Simulation summary

Task: estimate the r²SCAN+rVV10 result for RbSrCl3 [Pm-3m].
Answer: gap slope with pressure 92.7 meV/GPa, calculated gap slope with log volume -2.25 eV, calculated least direct gap slope with log volume -1.90 eV and hydrostatic bulk modulus 24.3 GPa

Q: What does DFT (r2SCAN) give for ScTaRu [I4/mmm]?
A: The colour CIELAB (L*) is 77, the colour CIELAB (a*) is 1, the colour CIELAB (b*) is -2 and the colour CIELAB (C*) is 2.

Task: estimate the DFT (r2SCAN) result for Ba2CuIrO6 [I4/m].
Answer: magnetic moment 0.00 μB/atom

Task: estimate the DFT (r2SCAN) result for Hf3FeSn [P21/m].
Answer: largest spin moment within a sphere 1.44 μB

Q: What does r²SCAN+rVV10 give for K2OsBr2Cl4 [C2/m]?
A: The electron mass (along b) is 5.0 m_e, the electron mass (at 9° from the normal to the ab plane) is 6.7 m_e and the electron mass (at 9° from a) is 19 m_e.

Q: What does r²SCAN+rVV10 give for SrLaAsSe [R3m]?
A: The energy above hull is 65 meV/atom, the cohesive energy is 5.03 eV/atom and the density is 5.23 g/cm³.

Q: What does DFT (r2SCAN) give for Cu6ZnO8 [Fm-3m]?
A: The electrons per atom (filled shells, Cu 3d) is 9.2, the band centre from the Fermi level (filled shells, Cu 3d) is -3.37 eV, the electrons per atom (filled shells, Zn 3d) is 9.9, the band centre from the Fermi level (filled shells, Zn 3d) is -5.04 eV, the electrons per atom (filled shells, O 2p) is 5.1 and the band centre from the Fermi level (filled shells, O 2p) is -4.39 eV.

Task: estimate the DFT (r2SCAN) result for Co2FeAl [P4/mmm].
Answer: colour CIELAB (L*) 80, colour CIELAB (a*) -2, colour CIELAB (b*) 4 and colour CIELAB (C*) 4

Q: What does DFT (r2SCAN) give for Ti2NbC3 [Pnma]?
A: The elastic constant (C44) is 199 GPa, the elastic constant (C55) is 227 GPa and the elastic constant (C66) is 201 GPa.

Q: What does DFT (r2SCAN) give for La2Pd6BSb [R-3m]?
A: The plasma frequency is 2.43 eV, the rms Fermi velocity is 4.04 ×10⁵ m/s, the resistivity times mean free path is 36.5 ×10⁻¹⁶ Ω m², the lowest plasma frequency is 2.24 eV, the highest plasma frequency is 2.78 eV and the resistivity times mean free path along best axis is 30.8 ×10⁻¹⁶ Ω m².

Task: estimate the DFT (r2SCAN) result for K2AmTe3O12 [R-3m].
Answer: nearest neighbours (Te–O) 1.88 Å, nearest neighbours (Am–O) 2.19 Å and nearest neighbours (K–O) 3.02 Å

Task: estimate the DFT (r2SCAN) result for Ta4BC2 [Cmcm].
Answer: colour CIELAB (L*) 79, colour CIELAB (a*) 1, colour CIELAB (b*) 7 and colour CIELAB (C*) 7

Task: estimate the r²SCAN+rVV10 result for Sc(NH3)Cl3 [P-1].
Answer: bulk modulus 17 GPa

Q: What does DFT (r2SCAN) give for perovskite-type SmRh3B (remark: 4f levels left out)?
A: The calculated band gap is 0.00 eV.

Q: What does DFT (r2SCAN) give for Nb6AuAl [Pm-3]?
A: The volume is 17.6 Å³/atom.

Q: What does DFT (r2SCAN) give for Mn3NiAs4 [P2/m]?
A: The field gradient Vzz (Ni) is 1.28 ×10²¹ V/m², the field gradient's asymmetry (Ni) is 0.38, the quadrupole coupling size (Ni) is 5.01 MHz and the highest NQR line (Ni) is 2.56 MHz.

Q: What does r²SCAN+rVV10 shifted to the HSE06 gap give for Sr3Al2P4 [Pnnm]?
A: The calculated onset above band gap is 0.40 eV, the onset of direct absorption at 10 per μm is 3.08 eV, the direct absorption at 589 nm is 1.1 per μm and the efficiency of an ideal solar cell 0.5 μm thick by direct absorption is 16.7 %.

Q: What does r²SCAN+rVV10 give for C8H14N2O7S2 [P2/c]?
A: The nearest neighbours (H–O) is 0.98 Å, the nearest neighbours (C–H) is 1.09 Å, the nearest neighbours (C–O) is 1.22 Å, the nearest neighbours (C–N) is 1.28 Å and the nearest neighbours (C–S) is 1.76 Å.

Q: What does DFT (r2SCAN) give for La5Pt3 [P6_3/mcm]?
A: The permittivity at 633 nm (ε1) is -13 and the permittivity at 633 nm (ε2) is 15.

Task: estimate the r²SCAN+U result for CrZrTaO6 [P4_2nm].
Answer: electron density of states mass 1.4 m_e, effective density of conduction states at 300 K 4.3e+19 per cm³, distance to the next conduction band of its spin 0.32 eV, hole mass 7.1 m_e, hole density of states mass 11 m_e and effective density of valence states at 300 K 8.9e+20 per cm³

Q: What does DFT (r2SCAN) give for NaAlGe2O6 [C2/c]?
A: The distance to the next valence band is 0.00 eV.

Task: estimate the DFT (r2SCAN) result for LaHoPdSe3 [P2_1/m].
Answer: nearest neighbours (Pd–Se) 2.55 Å, nearest neighbours (Ho–Se) 2.79 Å and nearest neighbours (La–Se) 3.00 Å

Q: What does DFT (r2SCAN) give for CaSc2Pd4Ga [R-3m]?
A: The states at the Fermi level per eV per atom of its element (Ca 3d) is 0.40, the states at the Fermi level per eV per atom of its element (Sc 3d) is 0.87, the states at the Fermi level per eV per atom of its element (Pd 4d) is 0.19, the states at the Fermi level per eV per atom of its element (Ga 4s) is 0.093 and the states at the Fermi level per eV per atom of its element (Ga 4p) is 0.70.

Task: estimate the DFT (r2SCAN) result for BaCa2WN4 [Pmn2_1].
Answer: elastic constant (C44) 27.8 GPa, elastic constant (C55) 41.4 GPa and elastic constant (C66) 37.0 GPa

Q: What does DFT (r2SCAN) give for Pt4AgAu4 [I4/mmm]?
A: The shear modulus is 38.4 GPa, the Young's modulus is 108 GPa, the Poisson ratio is 0.41, the density is 18.9 g/cm³, the hydrostatic bulk modulus is 191 GPa and the universal anisotropy index is 1.4.

Q: What does DFT (r2SCAN) give for Sc3Cu3Bi4 [I-43d]?
A: The formation energy is -0.38 eV/atom.

Task: estimate the DFT (r2SCAN) result for Ba3Ga3Ge2 [Cmcm].
Answer: formation energy -0.61 eV/atom

Task: estimate the DFT (r2SCAN) result for TiCrMnAl [F-43m].
Answer: site moments (Ti) -0.47 μB and site moments (Al) -0.04 μB

Task: estimate the DFT (r2SCAN) result for Ta4NiAl [P4/mcc].
Answer: interband ε2 (0.5 eV) 66, interband ε2 (0.75 eV) 43, interband ε2 (1 eV) 43, interband ε2 (1.25 eV) 38, interband ε2 (1.5 eV) 29 and interband ε2 (2 eV) 25

Task: estimate the r²SCAN+U result for K3Mn2Br2F5 [I4/mmm].
Answer: volume 19.0 Å³/atom

Q: What does r²SCAN + spin-orbit coupling give for Ni3Cu [P6_3/mmc]?
A: The orbital moments (spins along c, Ni) is 0.044 μB and the orbital moments (spins along a, Ni) is 0.044 μB.

Task: estimate the DFT (r2SCAN) result for Y2ZrGe2 [P4/mbm].
Answer: volume 23.0 Å³/atom